Relaxed structures from a DFT study of these cases:
- a Ga dangling bond (backed by two As and one O) with added O near the interface of Al2O3 on cation-terminated In0.5Ga0.5As(001)
- a Ga dangling bond (backed by two As and one O) near the interface of Al2O3 on cation-terminated In0.5Ga0.5As(001)

They can include metastable forms and reference structures, such as a clean host or a free molecule. Learned potentials proposed many of the starting structures, and made any amorphous part.

A periodic cell (Al58As48Ga28HIn28O99, net moment 1 μB), relaxed in r2SCAN:
262
Lattice="11.849 0 0 0 11.7451 0 0.4268 0.5867 31.418" pbc="T T T"
In 6.546 5.627 0.024
In 0.474 0.112 0.064
Ga 9.114 3.134 0.106
O 7.898 10.6 0.132
Ga 2.68 3.307 0.24
In 11.449 6.61 0.277
In 6.153 0.068 0.457
Ga 2.928 9.175 0.867
Ga 8.995 9.28 0.853
As 4.406 4.738 1.516
As 7.672 1.812 1.663
As 10.281 4.713 1.662
As 7.559 7.469 1.745
As 1.704 1.666 1.826
As 1.571 7.468 1.833
As 10.572 10.779 1.89
As 4.449 10.634 2.009
In 0.079 3.223 3.12
In 5.95 3.272 3.081
Ga 9.048 0.368 3.228
Ga 3.133 6.083 3.189
Ga 8.911 6.079 3.243
In 6.028 8.966 3.282
In 0.109 9.116 3.321
Ga 3.034 0.353 3.396
As 1.721 4.636 4.633
As 7.666 10.541 4.624
As 4.492 1.8 4.72
As 10.342 1.842 4.711
As 7.553 4.633 4.691
As 4.365 7.594 4.727
As 10.326 7.573 4.677
As 1.717 10.549 4.792
In 6.067 0.244 6.132
In 0.128 6.127 6.116
Ga 8.989 9.077 6.131
In 11.923 0.315 6.161
Ga 3.072 3.221 6.158
Ga 8.958 3.233 6.177
In 6.006 6.139 6.165
Ga 3.061 9.083 6.225
As 7.623 1.738 7.629
As 1.708 1.757 7.626
As 4.416 4.678 7.639
As 10.364 4.679 7.615
As 1.687 7.599 7.638
As 7.615 7.627 7.611
As 4.455 10.553 7.638
As 10.339 10.552 7.606
Ga 3.074 0.281 9.082
Ga 8.993 0.277 9.08
In 6.026 3.21 9.097
In 11.958 3.213 9.11
Ga 3.058 6.14 9.093
Ga 8.998 6.154 9.055
In 6.021 9.068 9.116
In 11.925 9.08 9.081
As 7.635 4.704 10.542
As 1.681 10.557 10.526
As 7.627 10.561 10.541
As 10.359 1.731 10.568
As 4.423 1.755 10.561
As 1.7 4.705 10.573
As 4.436 7.562 10.576
As 10.357 7.579 10.55
In 6.066 0.32 12.011
In 11.958 0.264 12.048
Ga 3.081 3.251 12.02
Ga 9.007 3.25 12.002
Ga 3.019 9.043 11.952
Ga 8.973 9.055 11.959
In 6.039 6.107 12.088
In 11.953 6.143 12.075
As 4.393 10.533 13.327
As 10.357 10.439 13.434
As 1.651 1.85 13.461
As 7.693 1.783 13.474
As 1.692 7.635 13.534
As 7.643 7.646 13.502
As 4.51 4.578 13.575
As 10.36 4.672 13.557
Ga 3.046 0.286 14.71
Ga 9.061 11.973 14.836
Ga 3.077 6.094 14.902
In 5.997 9.182 14.856
Ga 9.065 6.237 14.984
In 11.83 8.987 15.046
In 11.924 3.227 15.113
In 6.116 3.053 15.156
As 1.575 10.743 16.184
As 4.447 1.423 16.347
As 4.419 7.67 16.321
As 7.475 10.775 16.278
As 7.525 4.934 16.429
As 10.445 1.486 16.468
As 1.78 4.717 16.481
As 10.397 7.494 16.69
Ga 2.838 9.116 17.392
Ga 8.379 2.293 17.488
Ga 8.756 9.154 17.517
Ga 3.072 2.92 17.629
O 8.47 4.139 17.712
In 6.229 6.657 17.843
In 0.471 0.465 18.07
O 1.522 8.012 18.159
In 0.492 6.196 18.282
In 6.004 12.061 18.282
O 7.372 8.242 18.43
O 1.626 2.142 18.592
O 4.351 3.34 18.937
O 7.806 1.298 18.973
O 2.777 10.051 19.096
O 8.768 10.201 19.142
O 3.394 6.037 19.507
O 4.296 0.707 19.62
Al 1.346 8.973 19.607
O 5.706 10.26 19.693
O 0.736 4.648 19.755
Al 4.603 4.848 19.782
O 6.07 5.88 19.793
Al 7.241 9.357 19.804
O 11.5 9.355 19.841
O 11.69 11.778 19.992
Al 1.166 2.979 20.072
Al 10.211 10.67 20.148
Al 4.011 10.795 20.164
O 11.83 6.994 20.478
Al 4.392 2.256 20.578
Al 8.03 1.458 20.756
O 11.476 2.523 20.805
O 6.295 2.202 20.903
Al 3.13 6.826 20.996
O 2.3 8.335 20.958
O 9.605 0.504 21.141
O 2.619 2.954 21.086
Al 0.488 5.537 21.244
O 7.212 8.245 21.221
Al 11.021 8.36 21.346
O 4.787 4.037 21.367
Al 6.225 6.738 21.371
O 9.609 9.568 21.436
O 8.596 3.107 21.459
Al 11.446 0.875 21.661
O 3.207 10.63 21.821
Al 10.316 3.302 21.934
Al 6.743 3.696 21.893
O 7.366 11.916 21.934
O 2.153 5.673 21.988
O 4.577 6.945 21.997
O 4.327 1.219 22.183
O 10.989 4.924 22.225
O 6.962 5.449 22.35
O 1.278 0.944 22.395
Al 3.097 4.093 22.436
O 9.918 7.402 22.474
Al 8.518 8.567 22.514
O 0.359 9.065 22.528
Al 2.176 9.256 22.484
Al 6.011 1.1 22.61
Al 9.006 11.493 22.823
Al 2.899 12.123 22.829
O 10.889 11.457 23.061
O 11.036 2.322 23.236
O 6.561 2.71 23.352
Al 10.312 6.037 23.489
O 1.632 3.759 23.609
O 2.9 8.105 23.647
O 4.187 4.759 23.695
O 8.574 9.969 23.694
Al 1.077 2.072 23.802
Al 3.83 6.567 23.807
O 7.627 7.686 23.842
Al 11.829 10.229 23.833
O 8.855 1.179 23.953
Al 7.316 5.981 24.038
O 1.81 10.336 24.086
O 8.986 5.169 24.232
O 6.187 0.473 24.38
O 2.823 1.297 24.368
O 11.783 6.365 24.443
Al 7.35 1.788 24.607
Al 1.211 5.111 24.737
O 5.296 6.806 24.749
Al 10.339 1.671 24.894
Al 8.193 8.934 25.113
Al 2.423 8.985 25.113
O 12.117 1.456 25.236
Al 5.067 4.669 25.245
O 6.831 4.79 25.249
O 11.041 9.547 25.247
O 2.66 5.939 25.261
O 6.372 9.542 25.398
O 9.493 7.556 25.563
Al 8.565 4.137 25.712
Al 11.427 7.766 25.715
O 10.263 3.352 25.78
Al 3.723 1.467 25.89
Al 5.416 8.157 25.906
Al 6.097 11.226 25.85
O 4.657 3.033 25.964
O 7.85 2.521 26.078
O 1.267 8.309 26.226
O 3.75 8.758 26.231
O 9.772 0.49 26.268
O 1.06 4.3 26.315
O 4.594 11.801 26.542
O 8.611 9.692 26.708
Al 10.305 10.501 26.706
Al 0.765 1.044 26.844
O 4.561 5.359 26.916
Al 2.647 5.101 27.028
O 2.419 1.488 27.128
Al 11.442 3.659 27.092
Al 9.399 6.642 27.066
O 11.164 6.557 27.058
O 6.594 7.469 27.091
O 12.12 11.17 27.066
O 6.969 12.044 27.203
O 8.753 5.029 27.261
Al 8.483 1.265 27.365
Al 2.622 8.091 27.61
Al 4.887 3.658 27.737
O 11.571 2.062 27.871
O 1.942 6.446 27.993
Al 7.648 8.828 28.046
Al 5.624 6.326 28.138
O 3.133 3.805 28.214
O 10.84 9.444 28.216
O 4.187 7.555 28.419
O 6.074 9.706 28.45
Al 5.438 12.095 28.357
O 4.941 2.084 28.465
O 8.837 2.65 28.545
O 6.298 4.605 28.481
Al 12.131 6.197 28.456
O 8.883 7.453 28.477
Al 12.228 10.412 28.626
Al 8.042 4.205 28.727
O 11.769 4.486 28.691
O 1.976 9.52 28.698
Al 3.107 1.949 28.762
O 9.256 12.032 28.812
Al 10.567 1.411 29.227
O 3.734 11.896 29.15
Al 5.211 8.561 29.441
Al 10.01 8.467 29.467
O 8.452 9.491 29.532
O 11.451 7.176 29.685
O 11.762 11.77 29.723
O 6.207 7.11 29.753
Al 3.041 10.47 29.77
Al 8.094 11.151 29.791
O 6.541 12.024 29.833
O 1.741 2.126 29.919
Al 0.657 3.529 30.024
O 8.348 4.741 30.439
O 10.909 2.671 30.574
O 4.195 9.378 30.594
H 4.148 3.249 30.688
O 1.508 4.647 31.068
O 10.48 8.814 31.184
O 2.152 10.778 31.254

A periodic cell (Al58As48Ga28HIn28O99, charge +1), relaxed in r2SCAN:
262
Lattice="11.849 0 0 0 11.7451 0 0.4268 0.5867 31.418" pbc="T T T"
In 6.55 5.628 0.023
In 0.476 0.111 0.061
Ga 9.114 3.132 0.106
O 7.901 10.601 0.131
Ga 2.677 3.314 0.241
In 11.452 6.605 0.278
In 6.154 0.066 0.454
Ga 2.929 9.175 0.866
Ga 8.998 9.281 0.851
As 4.401 4.748 1.514
As 7.667 1.815 1.663
As 10.276 4.716 1.665
As 7.556 7.475 1.745
As 1.699 1.671 1.825
As 1.568 7.472 1.835
As 10.569 10.787 1.889
As 4.445 10.64 2.008
In 0.074 3.227 3.116
In 5.943 3.278 3.073
Ga 9.043 0.375 3.224
Ga 3.129 6.091 3.187
Ga 8.905 6.084 3.241
In 6.024 8.972 3.277
In 0.105 9.123 3.316
Ga 3.03 0.361 3.392
As 1.713 4.645 4.633
As 7.659 10.55 4.623
As 4.483 1.813 4.718
As 10.333 1.852 4.711
As 7.541 4.642 4.689
As 4.357 7.606 4.729
As 10.317 7.585 4.676
As 1.709 10.56 4.79
In 6.06 0.259 6.122
In 0.12 6.139 6.106
Ga 8.981 9.089 6.126
In 11.913 0.325 6.153
Ga 3.062 3.232 6.153
Ga 8.946 3.245 6.171
In 5.999 6.152 6.159
Ga 3.051 9.096 6.219
As 7.613 1.75 7.632
As 1.692 1.77 7.626
As 4.405 4.694 7.638
As 10.346 4.701 7.609
As 1.673 7.615 7.636
As 7.604 7.643 7.613
As 4.441 10.576 7.632
As 10.328 10.566 7.608
Ga 3.058 0.297 9.074
Ga 8.983 0.289 9.077
In 6.015 3.228 9.086
In 11.931 3.228 9.09
Ga 3.046 6.157 9.08
Ga 8.988 6.176 9.052
In 6.01 9.097 9.101
In 11.912 9.094 9.075
As 7.628 4.718 10.542
As 1.663 10.576 10.529
As 7.617 10.576 10.549
As 10.345 1.748 10.574
As 4.412 1.771 10.557
As 1.668 4.726 10.555
As 4.416 7.597 10.563
As 10.341 7.603 10.561
Ga 3.002 9.067 11.947
In 6.058 0.34 12.004
In 11.944 0.282 12.048
Ga 3.035 3.258 11.976
Ga 9 3.269 12.001
In 6.047 6.166 12.045
Ga 8.959 9.075 11.973
In 11.939 6.163 12.069
As 4.392 10.548 13.325
As 7.655 1.833 13.494
As 1.655 1.856 13.468
As 4.423 4.681 13.484
As 1.662 7.671 13.537
As 7.637 7.656 13.53
As 10.328 10.483 13.459
As 10.354 4.683 13.563
Ga 3.079 0.311 14.713
Ga 8.983 11.994 14.84
Ga 3.039 6.147 14.913
In 5.977 9.193 14.861
In 5.939 3.162 14.985
Ga 9.05 6.22 15
In 11.951 3.266 15.097
In 11.796 9.003 15.055
As 1.608 10.732 16.166
As 4.486 1.469 16.347
As 4.434 7.663 16.337
As 7.459 10.779 16.308
As 10.565 1.392 16.443
As 7.482 4.851 16.394
As 1.787 4.732 16.494
As 10.383 7.486 16.703
Ga 2.849 9.107 17.406
Ga 8.758 9.15 17.531
Ga 3.082 2.936 17.638
O 8.385 4.01 17.687
Ga 8.859 2.278 17.788
In 6.252 6.62 17.842
In 0.619 0.374 18.139
O 1.525 8.012 18.158
In 0.499 6.198 18.298
In 6.007 12.066 18.299
O 7.365 8.233 18.424
O 1.637 2.145 18.594
O 4.362 3.337 18.941
O 7.862 1.327 18.968
O 2.75 10.071 19.097
O 8.759 10.203 19.148
O 3.402 6.028 19.508
O 4.293 0.703 19.604
Al 1.338 8.951 19.619
O 5.703 10.261 19.687
O 0.73 4.645 19.761
Al 4.612 4.841 19.791
O 6.084 5.865 19.793
Al 7.234 9.346 19.806
O 11.494 9.354 19.832
O 11.69 11.78 20.007
Al 1.166 2.978 20.08
Al 10.21 10.668 20.158
Al 4.006 10.792 20.169
O 11.851 7.002 20.474
Al 4.397 2.249 20.583
Al 8.031 1.447 20.787
O 11.464 2.523 20.792
O 6.304 2.183 20.881
Al 3.14 6.817 21
O 2.319 8.331 20.953
O 9.604 0.497 21.142
O 2.625 2.952 21.086
O 7.215 8.237 21.217
Al 0.492 5.539 21.253
Al 11.021 8.359 21.35
O 8.601 3.101 21.447
O 4.8 4.018 21.369
Al 6.234 6.727 21.377
O 9.61 9.562 21.437
Al 11.442 0.884 21.687
O 3.21 10.623 21.818
Al 10.318 3.306 21.94
Al 6.731 3.685 21.891
O 7.364 11.896 21.933
O 2.158 5.667 21.986
O 4.585 6.932 21.996
O 4.33 1.197 22.173
O 10.989 4.926 22.227
O 6.965 5.434 22.349
O 1.285 0.945 22.394
Al 3.094 4.086 22.447
O 9.923 7.396 22.467
Al 8.52 8.557 22.516
O 0.368 9.063 22.52
Al 2.184 9.247 22.485
Al 6.008 1.07 22.624
Al 9.011 11.477 22.833
Al 2.899 12.109 22.837
O 10.892 11.444 23.06
O 11.039 2.302 23.221
O 6.562 2.684 23.339
Al 10.309 6.039 23.5
O 1.629 3.755 23.608
O 2.908 8.098 23.645
O 4.192 4.748 23.695
O 8.577 9.955 23.695
Al 1.092 2.065 23.812
Al 3.833 6.557 23.818
O 7.631 7.673 23.835
Al 11.837 10.221 23.835
O 8.857 1.172 23.945
Al 7.31 5.971 24.041
O 1.822 10.333 24.078
O 8.985 5.158 24.228
O 6.192 0.456 24.382
O 2.83 1.296 24.367
O 11.788 6.362 24.441
Al 7.351 1.777 24.61
Al 1.211 5.108 24.742
O 5.308 6.794 24.747
Al 10.339 1.662 24.898
Al 8.195 8.921 25.116
Al 2.432 8.98 25.113
O 12.118 1.446 25.233
Al 5.069 4.656 25.249
O 6.832 4.77 25.244
O 11.046 9.539 25.244
O 2.664 5.934 25.257
O 6.377 9.529 25.394
O 9.498 7.542 25.554
Al 8.569 4.129 25.712
Al 11.433 7.762 25.718
O 10.269 3.345 25.771
Al 3.726 1.459 25.897
Al 5.422 8.145 25.909
Al 6.099 11.21 25.858
O 4.661 3.022 25.964
O 7.858 2.511 26.075
O 1.273 8.306 26.222
O 3.757 8.748 26.228
O 1.064 4.293 26.315
O 9.771 12.226 26.263
O 4.593 11.789 26.54
O 8.615 9.681 26.706
Al 10.306 10.493 26.709
Al 0.764 1.038 26.846
O 4.563 5.351 26.914
Al 2.651 5.094 27.033
O 2.419 1.482 27.128
Al 11.442 3.655 27.093
Al 9.403 6.636 27.065
O 11.168 6.553 27.057
O 6.601 7.457 27.088
O 12.119 11.163 27.063
O 6.97 12.038 27.202
O 8.758 5.022 27.258
Al 8.485 1.257 27.368
Al 2.626 8.085 27.612
Al 4.891 3.651 27.741
O 11.568 2.057 27.868
O 1.944 6.441 27.99
Al 7.65 8.819 28.048
Al 5.628 6.32 28.14
O 3.136 3.798 28.214
O 10.842 9.438 28.215
O 4.191 7.548 28.418
O 6.074 9.699 28.443
Al 5.439 12.087 28.359
O 4.941 2.076 28.464
O 8.837 2.644 28.543
O 6.301 4.599 28.479
Al 12.134 6.193 28.458
O 8.887 7.447 28.476
Al 12.23 10.406 28.626
Al 8.045 4.2 28.727
O 11.769 4.482 28.689
O 1.979 9.515 28.696
Al 3.107 1.943 28.764
O 9.259 12.025 28.808
O 3.734 11.891 29.15
Al 10.568 1.407 29.228
Al 5.212 8.557 29.441
Al 10.013 8.462 29.469
O 8.453 9.484 29.533
O 11.453 7.173 29.686
O 11.764 11.766 29.721
O 6.212 7.107 29.751
Al 3.041 10.465 29.77
Al 8.097 11.145 29.791
O 6.542 12.016 29.831
O 1.741 2.125 29.92
Al 0.655 3.528 30.026
O 8.349 4.739 30.438
O 10.908 2.669 30.575
O 4.196 9.374 30.594
H 4.146 3.255 30.689
O 1.503 4.651 31.068
O 10.482 8.811 31.186
O 2.151 10.775 31.253

A periodic cell (Al58As48Ga28HIn28O99, net moment 1 μB), relaxed in r2SCAN:
262
Lattice="11.849 0 0 0 11.7451 0 0.4268 0.5867 31.418" pbc="T T T"
In 6.545 5.629 0.028
In 0.466 0.127 0.06
Ga 9.112 3.144 0.11
O 7.892 10.611 0.129
Ga 2.672 3.323 0.241
In 11.456 6.604 0.279
In 6.149 0.076 0.456
Ga 8.99 9.286 0.844
Ga 2.915 9.189 0.863
As 4.395 4.751 1.509
As 7.662 1.824 1.659
As 10.271 4.721 1.665
As 7.546 7.48 1.736
As 1.69 1.679 1.821
As 1.564 7.48 1.831
As 10.559 10.792 1.881
As 4.437 10.646 2.004
In 0.059 3.221 3.121
In 5.93 3.277 3.073
Ga 9.031 0.374 3.22
Ga 3.119 6.089 3.183
Ga 8.891 6.087 3.237
In 6.008 8.969 3.275
In 0.088 9.124 3.311
Ga 3.014 0.358 3.389
As 1.704 4.64 4.621
As 7.646 10.546 4.61
As 4.469 1.807 4.709
As 10.319 1.843 4.71
As 7.528 4.641 4.682
As 4.345 7.598 4.723
As 10.302 7.581 4.664
As 1.694 10.555 4.782
In 6.043 0.248 6.114
Ga 3.046 3.222 6.149
In 0.102 6.127 6.093
Ga 8.962 9.082 6.12
In 11.896 0.311 6.159
Ga 8.928 3.237 6.167
In 5.982 6.141 6.164
Ga 3.029 9.083 6.215
As 7.592 1.739 7.617
As 1.676 1.761 7.616
As 4.388 4.675 7.632
As 10.335 4.69 7.592
As 1.648 7.597 7.622
As 7.588 7.637 7.602
As 10.31 10.546 7.602
As 4.423 10.562 7.612
Ga 8.976 6.163 9.04
Ga 3.039 0.276 9.064
Ga 8.96 0.276 9.068
In 5.996 3.207 9.091
In 11.906 3.211 9.087
Ga 3.016 6.133 9.072
In 5.98 9.08 9.094
In 11.883 9.061 9.08
As 4.393 1.739 10.548
As 7.626 4.702 10.514
As 4.384 7.574 10.537
As 1.647 10.545 10.502
As 7.586 10.563 10.527
As 10.319 1.731 10.555
As 1.646 4.699 10.552
As 10.316 7.574 10.572
Ga 2.972 9.036 11.941
In 11.92 0.245 12.014
In 6.034 0.31 12.015
Ga 3.009 3.216 11.977
Ga 8.984 3.256 11.999
In 6.033 6.146 12.002
Ga 8.918 9.066 11.967
In 11.916 6.119 12.09
As 4.367 10.506 13.318
As 1.631 1.787 13.446
As 4.429 4.655 13.435
As 10.273 10.498 13.424
As 7.628 1.821 13.477
As 1.632 7.652 13.539
As 7.568 7.653 13.504
As 10.341 4.631 13.582
Ga 3.036 11.984 14.727
Ga 8.994 0.294 14.866
Ga 3.06 6.119 14.878
Ga 8.999 6.221 14.949
In 5.919 9.166 14.905
In 5.907 3.135 14.973
In 11.698 8.984 15.011
In 11.883 3.1 15.119
As 1.541 10.651 16.16
As 4.488 1.399 16.329
As 7.425 10.793 16.29
As 1.881 4.55 16.354
As 7.467 4.822 16.362
As 4.371 7.635 16.387
As 10.637 1.191 16.515
As 10.291 7.497 16.653
Ga 2.721 9.023 17.502
Ga 8.724 9.188 17.511
Ga 3.133 2.86 17.643
O 8.432 3.959 17.586
Ga 8.902 2.219 17.713
In 6.263 6.608 17.825
In 0.372 5.894 17.983
O 1.446 7.833 18.201
In 6.031 12.063 18.291
O 7.343 8.241 18.421
In 1.172 11.771 18.479
O 1.71 2.064 18.649
O 4.398 3.329 18.946
O 7.878 1.346 18.955
O 2.774 10.228 19.007
O 8.733 10.202 19.18
O 3.509 6.058 19.508
O 4.319 0.72 19.624
O 5.701 10.253 19.713
O 0.812 4.671 19.783
Al 4.676 4.836 19.78
O 6.162 5.844 19.798
Al 0.965 8.373 19.761
Al 7.221 9.345 19.802
O 11.311 9.259 19.847
Al 1.21 2.984 20.078
O 11.774 11.679 20.113
Al 10.191 10.688 20.16
Al 4.025 10.797 20.158
Al 4.429 2.26 20.593
O 11.928 7.107 20.716
Al 8.067 1.463 20.764
O 11.51 2.518 20.788
O 6.336 2.189 20.893
O 2.36 8.363 20.883
Al 3.218 6.852 20.983
O 9.649 0.537 21.118
O 2.664 2.963 21.104
O 7.233 8.252 21.231
Al 0.565 5.548 21.266
O 8.633 3.123 21.438
O 4.844 4.034 21.374
Al 6.275 6.725 21.366
Al 10.93 8.447 21.489
O 9.566 9.702 21.562
Al 11.48 0.881 21.689
O 3.232 10.649 21.813
Al 10.355 3.317 21.913
Al 6.775 3.698 21.887
O 7.404 11.906 21.921
O 2.237 5.702 21.988
O 4.641 6.974 22.006
O 4.363 1.215 22.192
O 11.007 4.957 22.194
O 1.313 0.964 22.411
Al 3.14 4.106 22.441
O 7.007 5.448 22.357
Al 2.194 9.281 22.428
O 9.857 7.444 22.515
O 0.373 9.147 22.53
Al 6.049 1.089 22.608
Al 8.449 8.615 22.575
Al 9.039 11.456 22.812
Al 2.929 12.13 22.85
O 10.909 11.5 23.109
O 11.068 2.349 23.224
O 6.6 2.706 23.339
Al 10.325 6.048 23.473
O 1.643 3.795 23.595
O 2.9 8.122 23.608
O 4.216 4.774 23.696
Al 1.112 2.101 23.808
Al 3.833 6.581 23.795
O 8.538 9.993 23.765
O 8.881 1.181 23.927
O 7.592 7.699 23.882
Al 11.881 10.293 23.871
Al 7.351 5.982 24.041
O 1.859 10.378 24.082
O 9.014 5.181 24.234
O 6.216 0.474 24.375
O 2.851 1.343 24.37
O 11.79 6.391 24.424
Al 7.384 1.786 24.597
Al 1.219 5.135 24.735
O 5.274 6.806 24.78
Al 10.36 1.669 24.871
Al 2.442 8.997 25.086
O 12.139 1.467 25.23
Al 8.178 8.942 25.163
O 11.056 9.571 25.245
Al 5.083 4.724 25.256
O 6.853 4.808 25.256
O 2.668 5.96 25.253
O 6.366 9.554 25.43
O 9.494 7.578 25.574
Al 8.586 4.142 25.713
Al 11.432 7.791 25.711
O 10.279 3.356 25.766
Al 3.739 1.507 25.898
Al 5.415 8.162 25.924
Al 6.104 11.244 25.855
O 4.667 3.074 25.969
O 7.867 2.527 26.069
O 1.279 8.328 26.201
O 3.753 8.78 26.22
O 9.781 0.5 26.258
O 1.068 4.319 26.308
O 4.604 11.834 26.541
O 8.618 9.706 26.739
Al 10.31 10.516 26.712
Al 0.775 1.063 26.845
O 4.566 5.387 26.932
Al 2.656 5.123 27.027
O 11.178 6.577 27.05
O 2.428 1.514 27.129
Al 11.449 3.673 27.084
Al 9.412 6.655 27.073
O 6.611 7.479 27.098
O 12.126 11.188 27.064
O 6.975 12.061 27.206
O 8.777 5.035 27.26
Al 8.494 1.273 27.358
Al 2.628 8.118 27.597
Al 4.893 3.684 27.74
O 11.575 2.079 27.866
O 1.951 6.472 27.983
Al 5.635 6.344 28.147
Al 7.66 8.832 28.07
O 3.137 3.828 28.216
O 10.854 9.454 28.217
O 4.198 7.586 28.406
Al 5.445 12.127 28.358
O 4.944 2.11 28.467
O 8.853 2.658 28.54
O 6.314 4.621 28.476
Al 12.142 6.214 28.451
O 8.896 7.458 28.49
O 6.096 9.716 28.474
Al 12.235 10.432 28.626
Al 8.056 4.215 28.725
O 11.775 4.503 28.681
O 1.985 9.543 28.687
Al 3.11 1.974 28.766
O 9.26 12.039 28.803
O 3.742 11.918 29.15
Al 10.56 1.434 29.22
Al 10.028 8.477 29.474
Al 5.213 8.576 29.45
O 8.473 9.5 29.547
O 11.464 7.188 29.684
O 11.76 11.79 29.717
O 6.203 7.12 29.76
Al 3.046 10.491 29.765
Al 8.094 11.161 29.786
O 6.546 12.048 29.829
O 1.74 2.145 29.915
Al 0.654 3.546 30.021
O 8.351 4.749 30.437
O 10.908 2.689 30.57
O 4.191 9.393 30.594
H 4.136 3.257 30.688
O 1.502 4.669 31.063
O 10.49 8.816 31.193
O 2.146 10.794 31.244
